4H-CSi, pair made of sulfur replacing carbon and titanium replacing silicon (S_{C}–Ti_{Si}), 4H polytype, charge 0, spin 1, on the quasi-cubic site of C and the quasi-cubic site of Si, about C3v symmetry, nucleus: Ti with 4 C at 2.05 to 2.50 Å and 1 S at 2.31 Å, part of the defect and with the most spin; PBEsol on HSE06 geometries (remark: not checked against measurements); ⁴⁷Ti QCC 25.2 MHz
rutile O₂Ti, technetium replacing titanium (Tc_{Ti}), charge 0, spin 3/2, about D2h symmetry, nucleus: Ti with 6 O at 1.93 to 2.00 Å, 3.57 Å from the atom with the most spin, mean of 4 alike; DD-PBE0 on HSE06 geometries (remark: not checked against measurements); ⁴⁷Ti QCC -18.4 MHz
monoclinic HfO₂ in P2₁/c, pair made of titanium replacing hafnium and zirconium replacing hafnium (Ti_{Hf}–Zr_{Hf}), charge -2, spin 1, about C1 symmetry, nucleus: Ti with 7 O at 2.14 to 2.34 Å, part of the defect and with the most spin; DD-PBE0 on HSE06 geometries (remark: not checked against measurements); ⁴⁷Ti QCC -20.8 MHz
HfO₄Zr in Pc, pair made of strontium replacing hafnium and titanium replacing hafnium (Sr_{Hf}–Ti_{Hf}), polar orthorhombic phase, Hf and Zr in alternate (001) planes, charge -1, spin 1/2, about C1 symmetry, nucleus: Ti with 6 O at 1.77 to 2.22 Å, part of the defect, 3.87 Å from the atom with the most spin; HSE06 hybrid DFT (remark: not checked against measurements; this charge is never the stable one); ⁴⁷Ti QCC -35.5 MHz; quadrupolar asymmetry parameter η_Q 0.79